Calculated properties

When As1 Br1 Mn2 in P3m1, No. 156 (under an applied pressure of 2 GPa) is calculated with rVV10, the magnetic moment is 0.00 μB per atom. We ran MACE-MPA-0 (machine-learned potential) on Cr2 Mo5 in Fmmm, No. 69 ((001) in-plane biaxial strain of -1%) and found that its mean atomic volume is 14.6 Å3/atom. We ran r2SCAN on C1 Hf1 N1 Zr1 in R3m, No. 160 and found that its electronic density of states near the Fermi level (within about 0.2 eV) is 0.229 states/eV per atom and its ⟨v$_{F}$⟩ is 8.785 10⁵ m/s. We ran PBE+D3(BJ) on Mo1 S2 Se6 W3 in P3m1, No. 156 (-2.4% axial strain in the [11$\bar{2}$0] direction) and found that its hole eff. mass (directional harmonic avg.) is 1.126 m_e, its ΔE vs. the undeformed cell is 7.658 meV/atom and its stress along the uniaxial loading direction (positive for tension) is -5.352 GPa.